DFT results

| crystal | case | functional | length of the newly formed B–O bond in the product [angstrom] |
|---|---|---|---|
| SiO$_2$(101) (α-cristobalite, 4.9 single silanols/nm²) | reaction O-H* + BCl3 + pyridine → O-BCl2* + pyridine·HCl (first ligand exchange), 1.63 nm² supercell | r2SCAN+rVV10 | 1.33 |